Computed values

Mn$_{3}$CrSc$_{2}$ (space group P6$_{3}$/mmc) was studied in r²SCAN, where its Sc 3d orbital occupancy per atom equals 1.9, its centre of gravity of the occupied Sc 3d states with respect to the Fermi energy equals -1.46 eV, its Cr 3d orbital occupancy per atom equals 5.0, its centre of gravity of the occupied Cr 3d states with respect to the Fermi energy equals -2.24 eV, its Mn 3d orbital occupancy per atom equals 5.6 and its centre of gravity of the occupied Mn 3d states with respect to the Fermi energy equals -2.91 eV.
Ca2Pt4AgSb3 (space group P-4m2) was studied in r²SCAN, where its Sb 5p orbital occupancy per atom equals 3.7 and its centre of gravity of the occupied Sb 5p states with respect to the Fermi energy equals -4.07 eV.
Within r²SCAN+rVV10, Cu$_{2}$Pb$_{3}$I$_{8}$ (space group C2/m) is found to have a Pb 6s orbital occupancy per atom of 2.0, an occupied Pb 6s band center relative to the valence band maximum of -7.45 eV, a Pb 6p orbital occupancy per atom of 1.6, a Cu 3d orbital occupancy per atom of 9.8, an occupied Cu 3d band center relative to the valence band maximum of -1.08 eV and an I 5p orbital occupancy per atom of 5.3.
Within r²SCAN, SnTi$_{2}$Y (space group Cmcm) is found to have an Y 4d orbital occupancy per atom of 2.1, a centre of gravity of the occupied Y 4d states with respect to the Fermi energy of -1.63 eV, a Ti 3d orbital occupancy per atom of 2.9, a centre of gravity of the occupied Ti 3d states with respect to the Fermi energy of -1.17 eV, a Sn 5s orbital occupancy per atom of 1.4 and a centre of gravity of the occupied Sn 5s states with respect to the Fermi energy of -7.60 eV.
Within r²SCAN, AlAgSc (space group P$\bar{6}$2m) is found to have a Sc 3d orbital occupancy per atom of 1.9, a centre of gravity of the occupied Sc 3d states with respect to the Fermi energy of -1.91 eV, an Ag 4d orbital occupancy per atom of 9.7, a centre of gravity of the occupied Ag 4d states with respect to the Fermi energy of -5.86 eV, an Al 3p orbital occupancy per atom of 2.6 and a centre of gravity of the occupied Al 3p states with respect to the Fermi energy of -2.75 eV.
Within r²SCAN, Rh$_{3}$Ni$_{3}$Ta$_{2}$ (space group Pmmm) is found to have a Ta 5d orbital occupancy per atom of 3.9, a centre of gravity of the occupied Ta 5d states with respect to the Fermi energy of -3.53 eV, a Ni 3d orbital occupancy per atom of 8.8, a centre of gravity of the occupied Ni 3d states with respect to the Fermi energy of -1.98 eV, a Rh 4d orbital occupancy per atom of 8.3 and a centre of gravity of the occupied Rh 4d states with respect to the Fermi energy of -3.22 eV.
Within r²SCAN+U, CoAsO$_{2}$Cl (space group P2$_{1}$/m) is found to have an O 2p orbital occupancy per atom of 5.0, an occupied O 2p band center relative to the valence band maximum of -4.02 eV, a Cl 3p orbital occupancy per atom of 5.6 and an occupied Cl 3p band center relative to the valence band maximum of -2.85 eV.
Within r²SCAN+rVV10, In$_{2}$BaSe$_{2}$S$_{2}$ (space group Cccm) is found to have a Ba 5p orbital occupancy per atom of 6.0, an occupied Ba 5p band center relative to the valence band maximum of -11.88 eV, an In 5s orbital occupancy per atom of 1.0, an occupied In 5s band center relative to the valence band maximum of -5.51 eV, an In 5p orbital occupancy per atom of 1.6 and a Se 4p orbital occupancy per atom of 4.8.
Sc$_{8}$CTe$_{3}$S$_{3}$ (space group R$\bar{3}$m) was studied in r²SCAN, where its Sc 3d orbital occupancy per atom equals 2.0, its centre of gravity of the occupied Sc 3d states with respect to the Fermi energy equals -2.69 eV, its C 2p orbital occupancy per atom equals 3.5, its centre of gravity of the occupied C 2p states with respect to the Fermi energy equals -2.97 eV, its Te 5s orbital occupancy per atom equals 1.7 and its centre of gravity of the occupied Te 5s states with respect to the Fermi energy equals -12.40 eV.
IrNi$_{2}$Mo (space group I$\bar{4}$m2) was studied in r²SCAN, where its Mo 4d orbital occupancy per atom equals 5.3, its centre of gravity of the occupied Mo 4d states with respect to the Fermi energy equals -3.46 eV, its Ni 3d orbital occupancy per atom equals 8.8, its centre of gravity of the occupied Ni 3d states with respect to the Fermi energy equals -2.10 eV, its Ir 5d orbital occupancy per atom equals 7.9 and its centre of gravity of the occupied Ir 5d states with respect to the Fermi energy equals -3.76 eV.
Within r²SCAN, monoclinic double perovskite NbInSr$_{2}$O$_{6}$ is found to have an In 5s orbital occupancy per atom of 0.5, an occupied In 5s band center relative to the valence band maximum of -5.03 eV, an In 5p orbital occupancy per atom of 0.7, an occupied In 5p band center relative to the valence band maximum of -3.07 eV, a Nb 4d orbital occupancy per atom of 2.6 and an occupied Nb 4d band center relative to the valence band maximum of -3.18 eV.
Within r²SCAN, Sn$_{3}$PdCa$_{3}$Ge$_{2}$ (space group P$\bar{6}$2m) is found to have a Pd 4d orbital occupancy per atom of 9.4, a centre of gravity of the occupied Pd 4d states with respect to the Fermi energy of -3.51 eV, a Sn 5s orbital occupancy per atom of 1.5, a centre of gravity of the occupied Sn 5s states with respect to the Fermi energy of -7.46 eV, a Sn 5p orbital occupancy per atom of 2.9 and a centre of gravity of the occupied Sn 5p states with respect to the Fermi energy of -3.26 eV.
Within r²SCAN, Th2NpN5 (space group C2/c) is found to have a Np 5f orbital occupancy per atom of 3.8, an occupied Np 5f band center relative to the valence band maximum of -1.73 eV, a N 2p orbital occupancy per atom of 3.7 and an occupied N 2p band center relative to the valence band maximum of -2.21 eV.
AgTi$_{4}$P$_{6}$O$_{24}$ (space group P$\bar{1}$) was studied in r²SCAN, where its Ag 4d orbital occupancy per atom equals 9.5, its occupied Ag 4d band center relative to the valence band maximum equals -2.43 eV, its Ti 3d orbital occupancy per atom equals 1.9, its occupied Ti 3d band center relative to the valence band maximum equals -4.01 eV, its P 3p orbital occupancy per atom equals 1.0 and its occupied P 3p band center relative to the valence band maximum equals -5.25 eV.
Ag$_{3}$BaGe (space group I4mm) was studied in r²SCAN, where its Ba 5p orbital occupancy per atom equals 6.0, its centre of gravity of the occupied Ba 5p states with respect to the Fermi energy equals -13.80 eV, its Ag 4d orbital occupancy per atom equals 9.8, its centre of gravity of the occupied Ag 4d states with respect to the Fermi energy equals -4.85 eV, its Ge 4s orbital occupancy per atom equals 1.7 and its centre of gravity of the occupied Ge 4s states with respect to the Fermi energy equals -8.43 eV.
Within r²SCAN, VSbS$_{2}$ (space group C2/c) is found to have a S 3p orbital occupancy per atom of 4.7 and a centre of gravity of the occupied S 3p states with respect to the Fermi energy of -3.70 eV.
Hg$_{2}$TlRbBr$_{6}$ (space group C2/c) was studied in r²SCAN+rVV10, where its Rb 4p orbital occupancy per atom equals 6.0, its occupied Rb 4p band center relative to the valence band maximum equals -9.34 eV, its Tl 6s orbital occupancy per atom equals 2.0, its occupied Tl 6s band center relative to the valence band maximum equals -3.23 eV, its Tl 6p orbital occupancy per atom equals 0.8 and its Hg 5d orbital occupancy per atom equals 10.
Within r²SCAN+rVV10, ScAgSrTe$_{2}$Se (space group Cmcm) is found to have a Te 5p orbital occupancy per atom of 4.9, an occupied Te 5p band center relative to the valence band maximum of -2.46 eV, a Se 4p orbital occupancy per atom of 5.0 and an occupied Se 4p band center relative to the valence band maximum of -3.11 eV.
Co$_{2}$HfB$_{2}$ (space group I4/mmm) was studied in r²SCAN, where its Hf 5d orbital occupancy per atom equals 2.9, its centre of gravity of the occupied Hf 5d states with respect to the Fermi energy equals -3.55 eV, its Co 3d orbital occupancy per atom equals 7.8, its centre of gravity of the occupied Co 3d states with respect to the Fermi energy equals -2.29 eV, its B 2p orbital occupancy per atom equals 2.7 and its centre of gravity of the occupied B 2p states with respect to the Fermi energy equals -4.02 eV.
Within r²SCAN, hexagonal NiMg$_{2}$ (space group P6$_{2}$22) is found to have a Ni 3d orbital occupancy per atom of 9.1 and a centre of gravity of the occupied Ni 3d states with respect to the Fermi energy of -1.54 eV.
C$_{18}$H$_{20}$N$_{4}$O$_{8}$ (space group P$\bar{1}$) was studied in r²SCAN+rVV10, where its C 2p orbital occupancy per atom equals 2.7, its occupied C 2p band center relative to the valence band maximum equals -4.91 eV, its H 1s orbital occupancy per atom equals 0.7, its occupied H 1s band center relative to the valence band maximum equals -5.77 eV, its O 2p orbital occupancy per atom equals 4.5 and its occupied O 2p band center relative to the valence band maximum equals -3.41 eV.
Pd$_{9}$NiFe$_{2}$ (space group P4/mmm) was studied in r²SCAN, where its Fe 3d orbital occupancy per atom equals 6.3, its centre of gravity of the occupied Fe 3d states with respect to the Fermi energy equals -4.04 eV, its Ni 3d orbital occupancy per atom equals 8.6, its centre of gravity of the occupied Ni 3d states with respect to the Fermi energy equals -2.32 eV, its Pd 4d orbital occupancy per atom equals 9.3 and its centre of gravity of the occupied Pd 4d states with respect to the Fermi energy equals -2.94 eV.
Within r²SCAN+U, BaNiRu2O8 (space group #12) is found to have an O 2p orbital occupancy per atom of 4.8 and an occupied O 2p band center relative to the valence band maximum of -4.16 eV.
Within r²SCAN+rVV10, FeY$_{3}$Te (space group P2$_{1}$/m) is found to have a Te 5p orbital occupancy per atom of 4.5 and a centre of gravity of the occupied Te 5p states with respect to the Fermi energy of -4.27 eV.
BiCaTlF$_{6}$ (space group P$\bar{3}$1c) was studied in r²SCAN, where its Tl 6s orbital occupancy per atom equals 1.9, its occupied Tl 6s band center relative to the valence band maximum equals -1.98 eV, its Tl 6p orbital occupancy per atom equals 0.3, its occupied Tl 6p band center relative to the valence band maximum equals -3.07 eV, its Bi 6s orbital occupancy per atom equals 1.9 and its occupied Bi 6s band center relative to the valence band maximum equals -7.57 eV.
Cu$_{6}$LuO$_{8}$ (space group Fm$\bar{3}$m) was studied in r²SCAN, where its Lu 5d orbital occupancy per atom equals 1.2, its centre of gravity of the occupied Lu 5d states with respect to the Fermi energy equals -4.72 eV, its Lu 4f orbital occupancy per atom equals 14, its centre of gravity of the occupied Lu 4f states with respect to the Fermi energy equals -2.52 eV, its Cu 3d orbital occupancy per atom equals 9.2 and its centre of gravity of the occupied Cu 3d states with respect to the Fermi energy equals -3.04 eV.
NiLa$_{2}$Si$_{3}$ (space group Fmmm) was studied in r²SCAN, where its La 5d orbital occupancy per atom equals 2.2, its centre of gravity of the occupied La 5d states with respect to the Fermi energy equals -2.32 eV, its La 4f orbital occupancy per atom equals 0.2, its centre of gravity of the occupied La 4f states with respect to the Fermi energy equals -1.78 eV, its Ni 3d orbital occupancy per atom equals 8.9 and its centre of gravity of the occupied Ni 3d states with respect to the Fermi energy equals -1.89 eV.
Ce$_{2}$TlCs$_{3}$S$_{6}$ (space group C2/m) was studied in r²SCAN+rVV10, where its Ce 4f orbital occupancy per atom equals 1.0, its occupied Ce 4f band center relative to the valence band maximum equals -1.27 eV, its S 3p orbital occupancy per atom equals 4.7 and its occupied S 3p band center relative to the valence band maximum equals -1.85 eV.
RhAlCdO$_{4}$ (space group P4$_{1}$22) was studied in r²SCAN, where its Cd 4d orbital occupancy per atom equals 9.9, its occupied Cd 4d band center relative to the valence band maximum equals -7.53 eV, its Al 3p orbital occupancy per atom equals 0.6, its occupied Al 3p band center relative to the valence band maximum equals -5.14 eV, its Rh 4d orbital occupancy per atom equals 7.4 and its occupied Rh 4d band center relative to the valence band maximum equals -1.81 eV.
Within r²SCAN, YLaGe$_{2}$ (space group Amm2) is found to have a Ge 4s orbital occupancy per atom of 1.3, a centre of gravity of the occupied Ge 4s states with respect to the Fermi energy of -8.53 eV, a Ge 4p orbital occupancy per atom of 2.8 and a centre of gravity of the occupied Ge 4p states with respect to the Fermi energy of -2.59 eV.
La6FeBi2 (space group P-62m) was studied in r²SCAN+rVV10, where its Bi 6s orbital occupancy per atom equals 1.6, its centre of gravity of the occupied Bi 6s states with respect to the Fermi energy equals -11.03 eV, its Bi 6p orbital occupancy per atom equals 3.6 and its centre of gravity of the occupied Bi 6p states with respect to the Fermi energy equals -2.69 eV.
Within r²SCAN+rVV10, C$_{12}$H$_{8}$O$_{3}$S (space group P$\bar{1}$) is found to have a C 2p orbital occupancy per atom of 2.8, an occupied C 2p band center relative to the valence band maximum of -4.78 eV, a H 1s orbital occupancy per atom of 0.7, an occupied H 1s band center relative to the valence band maximum of -5.68 eV, an O 2p orbital occupancy per atom of 4.6 and an occupied O 2p band center relative to the valence band maximum of -4.00 eV.